{"compound": "MgNi₂Te₃", "space_group": "P6₃22, #182", "method": "HISS", "calculated VBM–CBM gap [eV]": 0.00}
{"compound": "CaS₂C₂O₆F₆", "space_group": "R3̄, #148", "system": "(0001) biaxial strain, ε = +1.2%", "method": "r2SCAN+D3(BJ)", "effective mass of electrons [m₀]": 0.88}
{"compound": "ZnY₂Pd₃", "space_group": "P4/mmm, #123", "method": "LDA", "remark": "doubtful: the k-mesh, or the interpolation on it, may be too coarse", "density of states N(E) averaged over approximately EF ± 0.2 eV [states/eV per atom]": 0.483}
{"compound": "YAgSSe", "space_group": "P21", "system": "at 8 GPa", "method": "PBEsol", "hole eff. mass (directional harmonic avg.) [m₀]": 0.394}
{"compound": "Cs₂InBiI₆", "space_group": "Fm3̄m, #225", "system": "(111) biaxial strain, ε = +3%", "method": "r2SCAN", "energy relative to the unstrained structure [meV/atom]": 4.170, "average in-plane stress (σxx + σyy)/2 (tensile > 0) [GPa]": 0.444}
{"compound": "Nb₂MoIr₃Co₆", "space_group": "Pmmm, #47", "system": "(001) biaxial strain, ε = +2.4%", "method": "PBEsol", "volume per atom [Å3/atom]": 12.9}
{"compound": "CuScSe2", "space_group": "P3m1", "method": "MGGAC", "hole eff. mass (directional harmonic avg.) [m₀]": 0.477}
{"compound": "Ag₂CdSiSe₃Te", "space_group": "Cm, #8", "system": "at p = 0.5 GPa", "method": "PBEsol", "remark": "doubtful: the gap is so narrow that the bands may be inverted", "effective mass of electrons [m₀]": 0.06}
{"compound": "In4C3", "space_group": "R-3m", "method": "LDA", "calculated VBM–CBM gap [eV]": 0.00}
{"compound": "C₂H₆Br₂SSe", "space_group": "P2₁/c, #14", "system": "at p = 0.5 GPa", "method": "rVV10", "remark": "without LO-TO splitting", "highest optical phonon frequency at Γ [cm^-1]": 3093}
{"compound": "CrAu₃", "space_group": "Pm3̄m, #221", "method": "PET-OMat-S (machine-learned potential)", "remark": "without LO-TO splitting", "highest optical phonon frequency at Γ [cm^-1]": 172}
{"compound": "Ir₄Mn", "space_group": "C2/m, #12", "system": "at p = 4 GPa", "method": "PBEsol", "density of states N(E) averaged over approximately EF ± 0.4 eV [states/eV per atom]": 0.937, "largest local spin magnetic moment μ_spin [μB]": 2.139}
{"compound": "MgCN₂", "space_group": "R3̄m, #166", "system": "(112̄0) biaxial strain, ε = -0.5%", "method": "HSE06", "remark": "doubtful", "effective mass of electrons [m₀]": 0.87}
{"compound": "In₄Al₂P₅As", "space_group": "P3m1, #156", "system": "(0001) biaxial strain, ε = -1.6%", "method": "PBEsol", "effective mass of electrons [m₀]": 0.09}
{"compound": "Ru₅Pt₂Si₂Ge₂", "space_group": "P3m1, #156", "method": "PBEsol", "volume per atom [Å3/atom]": 14.6}
{"compound": "Y2Pt6B", "space_group": "Fm-3m", "system": "on the lattice of Sc2Pt6B", "method": "HSE06", "density of states N(E) averaged over approximately EF ± 0.2 eV [states/eV per atom]": 0.600, "elastic constant C11 [GPa]": 254.7, "elastic constant C12 [GPa]": 269.6, "elastic constant C44 [GPa]": -136.3}